First-principles data

formula & system & functional & remark & core-level C 1s binding energy (from the vacuum level of the adsorbate-free surface, calibrated to one measured line) [eV] \\
\hline
hydroxylated α-Al2O3(0001) surface with 15.3 bridging OH groups per nm² & C atom (in C4H10O2Si; bonded to 2 H, O and C; one of 2 alike) of the adsorbed product of the step O-H* + O-Si(OEt)3* → (O)2Si(OEt)2* + EtOH (earlier: Si(OEt)4 binds at O-H and loses OEt as EtOH), coverage 0.73 per nm² & HSE06 ΔSCF on r²SCAN+rVV10 geometries & its lab check passed, but had no case like this; the product may have lower forms & 291.17 \\